{"formula": "a-In–Ga–Zn–O with cation ratio In:Ga:Zn = 2:3:1", "case": "O atom (neighbours Ga at 1.88 Å (which has 4 O), Ga at 1.88 Å (4 O), Ga at 1.89 Å (5 O)), defect-free, quenched sample 3, 1 eV broadening, energy scale calibrated to ZnO's measured peak", "xc": "LAK with a full core hole on r²SCAN geometries", "remark": "such values missed their lab check; a learned potential made the glass", "O K-edge absorption threshold (taken at a cross-section of 0.25 Mb) [eV]": 532.72, "centre of gravity of the oxygen K-edge X-ray absorption spectrum over 528–548 eV [eV]": 538.82, "photon energy of the 1st of 3 absorption maxima at the oxygen K edge [eV]": 535.1, "O K-edge NEXAFS peak energy (2nd peak out of 3) [eV]": 537.0, "O K-edge XANES peak position (peak 3 of 3) [eV]": 543.8}
{"formula": "reaction Cu(dmap)2* → Cu(dmap)* + dmap* on Al-terminated θ-CuAl2(001) precovered with 5.5 C2H5 per nm²", "case": "1.83 nm² cell, dmap: 1-dimethylamino-2-propoxide", "xc": "harmonic transition-state theory on RPBE//rev-vdW-DF2", "remark": "the surface itself rearranges; the layer rearranges into a higher form than its reference, and a lower one may exist; any barrier to entering the layer is left out; may be too fast, as any rise to the separated fragments isn't counted", "common logarithm of the reaction probability per surface collision from the gas phase at 300 °C, layer blocking not included": -41.1}
{"formula": "gas-phase silylation reaction Ta(N(CH3)2)5 + Si2H6 → Ta(N(CH3)2)4(SiH3) + SiH3N(CH3)2", "xc": "ωB97M-V//ωB97X-D3(BJ)", "Eckart tunneling coefficient of the highest-lying transition state at 100 °C": 1, "Eckart tunneling coefficient of the highest-lying transition state at 200 °C": 1, "Eckart tunneling coefficient of the highest-lying transition state at 300 °C": 1, "Eckart tunneling coefficient of the highest-lying transition state at 400 °C": 1}
{"formula": "Si(110) surface with each topmost Si atom bonded to one H atom", "case": "etch step Cl2(g) → Cl (held as an anion, near the surface but with no covalent bond to it) + Cl (on the site's neighbour Si), with the surface's Si-Si parted, and Si-H formed (the first reaction of Cl2 near the Si-Si chain bond of (*Si)(*SiH)2SiH), 1.25 nm² cell", "xc": "HSE06-D3(BJ)//r²SCAN+rVV10", "remark": "its k-points omit Γ, so the gap may be too wide", "computed initial thin-slab band gap including surface states [eV]": 2.51, "slab valence band maximum (VBM) including surface states, relative to vacuum, before reaction [eV]": -5.54, "vacuum-aligned LUMO level of the starting slab [eV]": -3.03, "computed thin-slab band gap including surface states at the transition state [eV]": 1.65}
{"formula": "TaO(OH)2-OTaO(OH)2 + HF2⁻ + NH4⁺ reaction (aqueous, Ta-O cleavage, Ta2O5 cluster model)", "case": "3 further explicit waters, etchant at 1 mol/L, its parts already together, an alternative to the lowest path found, a path on which the metal first binds the new group", "xc": "LC-ωPBE-D3(BJ)/SMD//B3LYP-D4", "remark": "this method missed its lab check; the vibrations don't confirm a saddle; the metal has fewer neighbors than in many solids, so may react far more easily than its film; the metal may hold too few waters; ωB97M-V's barriers on metals are below measured ones; forms with a further bridge, which can be much lower, were left out", "free energy of activation ΔG_act (25 °C, max. rise from reactants or any prior minimum) [kJ/mol]": 73.3}
{"formula": "Si–Ge bond cleavage in Si(OH)3-GeH3 (a cluster model of SiGe) by aqueous F⁻ in the presence of NH4⁺", "case": "3 further explicit waters, etchant at 1 mol/L, its parts already together, associative path", "xc": "ωB97M-V/SMD//B3LYP-D4", "remark": "this method missed its lab check; the change with temperature is unreliable; ωB97M-V's barriers for Ge and SiGe are far above those from measured etch rates", "free energy of activation ΔG_act (80 °C, max. rise from reactants or any prior minimum) [kJ/mol]": 43.0, "log10 of the Eyring rate constant per bond (s⁻¹) at 80 °C and 1 M preassociated etchant": 6.5}
{"formula": "gaseous FeF2(CO)4", "case": "name: tetracarbonyldifluoroiron", "xc": "binary-encounter-Bethe (BEB) theory on G0W0 levels//ωB97X-D3(BJ)", "remark": "not checked against measurements; a ground state's spin is unsure", "total electron ionization (EI) cross-section maximum [Å²]": 18.0, "incident electron energy at maximum ionization cross section [eV]": 104}
{"formula": "HfSiO4", "sg": "I41/amd", "case": "iron on the hafnium site, charge -2, spin 2, about D2d symmetry, nucleus: O with 1 Si at 1.60 Å, 1 Hf at 2.15 Å and 1 Fe at 2.16 Å, 2.16 Å from the atom with the most spin, mean of 4 alike", "xc": "r²SCAN on HSE06 geometries", "remark": "in a test radical the isotropic part was over 25% off the all-electron value", "¹⁷O isotropic hyperfine coupling constant [MHz]": -12.2, "¹⁷O anisotropic hfi parameter (A∥ − a)/2 [MHz]": -1.59}